DFT results

Task: estimate the r2SCAN with HSE06 band edges result for Al substituting for Si (AlSi) in Y3CuSiS7 [No. 173] (remark: further charges may be stable).
Answer: acceptor level (0/-) above E_v 0.40 eV and acceptor level (0/-) below E_c 2.35 eV

Task: estimate the r²SCAN result for the (101) surface of YPd2GeSi [I4mm] (ending in Pd over Si).
Answer: electron work function 4.89 eV

Q: What does r²SCAN give for the (201) surface of Y3HfAs4 [Cmmm] (ending in Y3HfAs4 over Y3HfAs4)?
A: The surface energy per unit area is 0.72 J/m2.

Q: What does r2SCAN with HSE06 band edges give for Li substituting for Sr (LiSr) in scheelite strontium tungsten oxide [No. 88]?
A: The unpaired electron number in the q = +1 state is 0.00, the unpaired electron number in the q = 0 state is 1 and the unpaired electron number in the q = -1 state is 0.00.

Q: What does HSE give for Ge substituting for Al neighboring La substituting for Al (GeAl–LaAl) in alpha-aluminium oxide [No. 167] (remark: some electrons of Ge_Al–La_Al(-3) may be the host's own; some electrons of Ge_Al(-3) may be the host's own)?
A: The complex binding energy (Ge_{Al}[3-] + La_{Al}[0] → (Ge_{Al}–La_{Al})[3-], > 0 is attractive) is 0.94 eV.

Q: What does r²SCAN give for a disordered solid solution of VxTi1−xB2 (x = 0.75) [No. 191]?
A: The formation energy per atom is -0.85 eV per atom.

Task: estimate the r2SCAN with HSE06 band edges result for O vacancy in celestine (SrSO4) [Pnma] (site 8d at 0.08 0.02 0.81, in the growth that favours it most).
Answer: energy of defect formation with the Fermi level at the gap centre 0.86 eV

Q: What does r2SCAN+rVV10 with HSE06 band edges give for the O self-interstitial (O_{i}) in anti-Ruddlesden-Popper Ca4Sb2O [No. 139] (growth conditions giving the lowest defect formation energy) (remark: further charges may be stable)?
A: The energy of defect formation with the Fermi level at the gap centre is 1.84 eV.